Calculations on CoFeB2 (space group I-4m2) with r2SCAN yield a shear modulus of elasticity of 177.7 GPa and an E-modulus of 442 GPa. With r²SCAN+rVV10, we obtain for VSbO3 (space group R-3) (temperature: 300) a 4ph scattering rate Γ_4ph normalised by the total rate for heat-carrying modes at 300 K (BTE with r2SCAN force constants) of 2.8 % and a MFP below which phonons contribute 50% of κ_lat at 300 K (r²SCAN, BTE) of 131.6 nm. Calculations on In2Hg2Se5 (space group C2) (bands: hse06, direction: fastest, kelvin: 300, field: 20, length: 50) with ensemble Monte Carlo (on r²SCAN's valleys corrected by HSE06) yield an electron vd,max of 1.59 10⁷ cm/s, a field strength at which the electron drift velocity rises to 90% of its maximum of 13 kV/cm, an electric field at peak electron drift velocity of 17 kV/cm, a percentage fall in electron velocity from its maximum on doubling the field of 31 %, an electron vd (20 kV/cm) of 1.55 10⁷ cm/s and an average electron energy at 20 kV/cm of 0.443 eV. Calculations on Cu2Pb5Se6 (space group R-3m) with HSE06 yield a calculated minimum direct band gap of 0.42 eV, a crystal density of 7.95 g cm⁻³ and an energy above the convex hull of competing phases of 11 meV/atom. With r²SCAN+DMFT at 600 K with no U on the anions, paramagnetic, we obtain for TaSc4N5 (space group I4/m) (double counting: following, bands: r2scan, kelvin: 600, wavelength: 633) a lowest plasmon energy (DMFT, best-conducting or mean polarization) of 2.17 eV. Calculations on a (11-26)-oriented SnTiF6 surface (space group R-3) with r2SCAN yield an E_surf of 0.1 J m-2. With HSE06, we obtain for MoB2S4 (space group P3) a calculated bandgap energy of 2.0 eV. With HSE06, we obtain for TeS2O8 (space group C2) a calculated minimum direct band gap of 5.00 eV and a calculated band-gap energy (incl. SOC) of 4.92 eV.